Q: What does r2SCAN on r2SCAN+rVV10 geometries give for a C atom (in C16H41HfN4; bonded to 2 H, N and C; C-N 1.46 Å, C-C 1.53 Å; one of 7 alike) of reacted Hf(NEt2)4 (turned into C16H41HfN4 (with H from the slab, on O)) on Al2O3 (amorphous, 7.2 surface OH per nm²) (surface coverage 0.45 nm⁻²) (remark: one small patch, and a learned potential made the glass; the surface is metastable, as it has a lower form; other products may be lower)?
A: The Q_Bader of C (ground state) is 0.37 e, the Q_Bader of C (final state, incl. core-hole charge) is -0.75 e, the extra electrons in the adsorbate's Bader volumes with the core hole relative to the ground state (overestimate of charge transfer) is 0.08 and the initial-state C 1s CLS range over like atoms (max − min) is 0.25 eV.

Task: estimate the G0W0@ωB97X-D3(BJ)//ωB97X-D3(BJ) result for gaseous InMe2(OiPr) (name: isopropoxodimethylindium).
Answer: electron binding energy of occupied level 1, numbered downward from the highest with degenerate levels taken together 9.3 eV

Task: estimate the r2SCAN meta-GGA result for the C_i-N_i defect pair in RuAl [Pm-3m] (CsCl type structure, 108-site supercell, 2.38 Å apart, sharing 1 host neighbour, C beside 2 Al and 4 Ru, N beside 2 Al and 2 Ru) (remark: not checked against measurements).
Answer: binding energy (positive for attraction) -0.884 eV

Task: estimate the r2SCAN meta-GGA result for the point defect F_{i} in NbC [Fm-3m] (a further low-energy defect structure, host C dislodged to an off-lattice position by F taking its site, 6 Nb and 4 C around the F atom, which lies 0.42 Å from the closest ideal C site) (remark: rough, from a coarse k-mesh).
Answer: defect relaxation volume 12.8 Å3

Task: estimate the rev-vdW-DF2 with HSE06 band edges result for the point defect Cl_{As} in luzonite Ga3AlAs4 [P-43m] (atomically ordered alloy, each species in equilibrium with its pure elemental phase) (remark: not checked against measurements).
Answer: energy of defect formation with the Fermi level at the gap centre 0.68 eV and defect charge state q (EF at midgap) 2 e

Q: What does r2SCAN on r2SCAN+rVV10 geometries give for a C atom (bonded to O, and to 2 N of the surface) of intact adsorbed CO on adsorbate-free β-Si3N4(10-10) (surface coverage 0.76 nm⁻²) (remark: a bond of the surface opens)?
A: The Q_Bader of C (ground state) is 1.77 e.

Q: What does RPBE//rev-vdW-DF2 give for the reaction AlH3(N(CH3)3)* → AlH3* + N(CH3)3* on Al-terminated γ-TiAl(110) precovered with 3.7 CH3CH(CH3)O per nm² (lateral cell area: 1.37 nm²) (remark: the layer rearranges into a higher form than its reference, and a lower one may exist; the search may have missed a lower arrangement of the layer; the barrier may be far too high, as the top wasn't joined to the reactant; no saddle, as the path falls straight to the products)?
A: The highest energy on the proposed pathway, relative to the vapor-phase reactant is 1.85 eV.

Task: estimate the RPBE ΔSCF on r2SCAN+rVV10 geometries result for an S atom (bonded to 2 O, and to 2 Ru of the surface) of intact adsorbed SO2 on O-precovered Ru(0001) (0.25 ML, hcp sites, 2×2) (surface coverage 0.99 nm⁻²) (remark: not checked against measurements).
Answer: work-function-corrected S 2p3/2 binding energy shift vs. S with 2 bonded O neighbours in SO2 vapour (Φ of the adsorbate-free surface added) -4.58 eV

Q: What does RPBE on rescaled r2SCAN geometries give for the Cu-C pair (Cu on Mo's site and interstitial C) in Mo [Im-3m] (108-site supercell, 2.10 Å apart, sharing 4 host neighbours, C beside 5 Mo) (remark: not checked against measurements; the interaction reaches far, so further shells and periodic images may matter)?
A: The binding energy (positive for attraction) is -0.111 eV.

Q: What does r2SCAN meta-GGA give for diffusion of the interstitial O along the coincidence interface of Al-terminated θ-CuAl2(001) with TiN(001) (1:4 coincidence cell, rotation angle 0°, TiN strained by 0.3% and 0.3%) (remark: this method missed its lab check; an idealized interface)?
A: The ΔEm ([010]) is 2.08 eV, the ΔEm ([-100]) is 2.08 eV, the lowest-direction migration energy relative to bulk is 0.72 eV and the migration barrier in the easiest direction minus the bulk's, plus the segregation energy is 0.46 eV.

Task: estimate the RPBE//rev-vdW-DF2 result for dmap adsorbed on Ni-terminated δ-Ni2Si(100) (axes b < a < c) precovered with 15.3 Si per nm² (1.05 nm² cell, dmap: 1-dimethylamino-2-propoxide) (remark: the same calculation in rev-vdW-DF2 missed its lab check on clean surfaces).
Answer: formation energy (gas-phase reference states: CH4, H2O, NH3, H2) 5.16 eV and adsorption energy penalty vs. the clean surface (positive = weaker binding) -0.08 eV

Q: What does optB86b-vdW on r2SCAN geometries give for vacancy-mediated migration of osmium in TiAlN2 [I41/amd] (ordered compound, not a random alloy, X_N–V_N pair (X = migrating atom)) (remark: not checked against measurements)?
A: The vacancy–solute binding energy, positive for attraction is 1.26 eV.

Task: estimate the PBEsol on rescaled r2SCAN geometries result for decohesion at a (10-10) layer of yttrium atoms substituting for gallium in GaN [P63mc] (wurtzite, 1.51 Y atoms/nm² (1 per 4 primitive surface cells), charge-neutral supercell, cleaved across an interlayer spacing of 1.84 Å, both faces terminated by Ga and N) (remark: not checked against measurements).
Answer: change in rigid work of separation per Y atom relative to the pure crystal -0.84 eV, σ_max of the rigid traction–separation curve (estimated at the r²SCAN peak position) 34.0 GPa and relative change in maximum cleavage stress with respect to the pristine crystal, estimated at the separation where the r²SCAN traction peaks -5.7 %

Task: estimate the RPBE result for an In dangling bond with two P and one O back bonds near the interface between Al2O3 and In-terminated InP(001) (0.4 Å into the InP from interface 2, the lower cation-terminated (001) face of InP against Al2O3, total charge 0, reaction: In-H + H′2 → In-H′ + HH′) (remark: one path at one site in one model; the products have a lower arrangement; not checked against measurements).
Answer: final-state energy minus the summed energies of the separate neutral passivated site and gas-phase H2 molecule 0.66 eV

Q: What does HSE06 on r2SCAN geometries give for an O atom (bonded to 3 In and 1 Ga; 3.59 Å from the defect) at an O vacancy with one H 4.4 Å away (charge +1; as H on metal; the missing O was bonded to 1 In and 2 Ga; the metals nearest to the vacant site are Ga at 2.1 Å, Ga at 2.5 Å, In at 2.7 Å, In at 3.1 Å and Ga at 3.2 Å) in amorphous In-Ga mixed oxide with a molar In-to-Ga ratio of 2:1 (remark: such values missed their lab check; a learned potential made the glass)?
A: The ¹⁷O quadrupole coupling C_Q (eQV_zz/h) is -2.09 MHz.

Task: estimate the PBEsol on r2SCAN geometries result for Ti dissolved interstitially in a-SiCN:H with 39% H (charge state q = +2, electron chemical potential at midgap, average over the cells' most stable sites) (remark: not checked against measurements; the glass is a bond-switching model; the glass settled further in some cells).
Answer: E_sol (ref. bulk Ti) 2.14 eV and insertion energy relative to an isolated Ti atom -3.68 eV

Task: estimate the HSE06 on r2SCAN geometries result for an In atom (bonded to 5 O; to 6 O without the defect; 3.23 Å from the defect) at interstitial H (charge +1; as a hydroxyl; nearest metals In at 2.6 Å, In at 2.6 Å, In at 2.6 Å, In at 2.8 Å and In at 3.2 Å) in amorphous In-Ga mixed oxide with a molar In-to-Ga ratio of 3:1 (remark: such values missed their lab check, which had only other elements; a learned potential made the glass; includes a lasting rearrangement of the glass).
Answer: ¹¹⁵In nuclear quadrupole coupling constant (C_Q) -378 MHz

Task: estimate the rev-vdW-DF2 result for Nb(CH3)3Cl2 adsorbed on Cl-precovered (7.8 nm⁻²) Si-terminated NbSi2(10-12) (lateral cell area: 1.53 nm²) (remark: the surface itself rearranges; an adsorbed state may be short-lived; the layer has a lower arrangement that the search missed).
Answer: longest niobium-carbon bond length in the adsorbate 2.16 Å and Nb–Cl bond length in the adsorbate 2.33 Å

Q: What does ωB97M-V/C-PCM//B3LYP-D4 give for the aqueous oxidation of the Si-Si bond of Si(OH)3-SiH(SiH3)2 (a cluster model of silicon) by HO2⁻ (3 further explicit waters, etchant at 1 mol/L, multistep oxidation) (remark: this method missed its lab check)?
A: The ΔG(separated reactants → reactant complex) at 25 °C is -23.4 kJ mol⁻¹, the activation free energy from the separated reactants to the first transition state (Si–O bond formation) at 25 °C is 10.9 kJ mol⁻¹, the G(adduct intermediate) − G(separated reactants) at 25 °C is -11.8 kJ mol⁻¹, the relative Gibbs energy of TS2 at 25 °C (forming Si-O, breaking Si-Si and O-O, transferring H, separated reactants = 0) is 5.5 kJ mol⁻¹ and the relative Gibbs energy of the post-reaction complex (25 °C, separated reactants as zero) is -543.4 kJ mol⁻¹.

Q: What does PBEsol (partly with r2SCAN force constants) + T-matrix and Boltzmann transport give for the point defect Ir_{Si} in zinc-blende GeSi (ordered model, q = +1, without phonon-carrier scattering) (remark: the same calculation in r2SCAN missed its lab check on dopants that give free carriers; from a small supercell, whose images affect the defect strongly; the real, disordered material conducts heat much less well)?
A: The kL (300 K, defect conc. 1e17 cm⁻³) is 107 W/mK, the phonon heat conductivity for 1 × 10¹⁸ defects per cubic centimetre at 300 K is 96.3 W/mK, the phonon contribution to the thermal conductivity at 300 K with 1 × 10¹⁹ defects per cm³ is 71.6 W/mK, the lattice thermal conductivity at 300 K for a defect concentration of 1 × 10²⁰ cm⁻³ is 35.7 W/mK and the lattice thermal conductivity κL (300 K, 1e21 defects/cm³) is 12.0 W/mK.

Q: What does r2SCAN meta-GGA give for the (Sn_{Zn} + F_{O}) complex in ZnO (lowest-energy structure taken separately for each charge) (remark: not checked against measurements)?
A: The relaxation volume ΔV_rel of the +1 charge state, Fermi energy at the valence band edge is 12.5 Å3, the relaxation volume in charge state +1 with the Fermi level at the conduction band minimum is 14.1 Å3, the biaxial strain coefficient of the formation energy ((001) plane, tensile strain positive) in charge state +1, Fermi energy at the valence-band maximum is -154 meV/%, the dE_f/dε for uniaxial stress ∥ [100] (ε > 0 in tension, q = +1, EF = E_VBM, min. over orientations) is -52 meV/% and the max. dE_f/dε over orientations (uniaxial stress ∥ [100], tensile ε > 0, q = +1, EF = E_VBM) is -18 meV/%.

Task: estimate the PBEsol on HSE06 geometries result for the (La_{Hf} + C_{O}) complex in baddeleyite-type HfO2 (charge +2, spin 1/2, on the O site with 3 Hf at a mean 2.08 Å, about C1 symmetry, nucleus: O with 3 Hf at 2.05 to 2.21 Å and 1 La at 2.44 Å, 2.94 Å from the atom with the most spin).
Answer: isotropic hyperfine parameter a for ¹⁷O -6.28 MHz, ¹⁷O anisotropic hfi parameter (A∥ − a)/2 -3.34 MHz, ¹⁷O quadrupole coupling constant 0.64 MHz and Voronoi spin population of the atom 0.030 electrons

Task: estimate the RPBE//rev-vdW-DF2 result for the reaction CH2CO* → CH2C* + O* on Ir(100) (remark: not checked against measurements).
Answer: energy change of the surface reaction, each species adsorbed on its own 0.14 eV

Task: estimate the harmonic transition-state theory on optB88-vdW//rev-vdW-DF2 result for the reaction CH3CH2C* → CH3CHC* + H* on Si/Ti-terminated Ti5Si3(0001) (remark: the same calculation in rev-vdW-DF2 missed its lab check on barriers; the program warned about an electronic state; the barrier may be too low, as DFT didn't follow the whole path).
Answer: log10(kf/s⁻¹) at 200 °C 5.8, log10(kf/s⁻¹) at 300 °C 7.1, log10(kf/s⁻¹) at 400 °C 8.1 and log₁₀(k_−1/s⁻¹), reverse step, per site with θ = 1 for each reacting adsorbate, T = 300 °C -0.5